Simulation summary

| crystal | space group | theory | density ρ [g cm⁻³] | energy above the lowest-energy combination of other phases [meV atom⁻¹] | atomization energy per atom [eV/atom] |
|---|---|---|---|---|---|
| tetragonal CdIn2GeP4 | I-4, no. 82 | r²SCAN+rVV10 | 4.69 | 21 | 3.34 |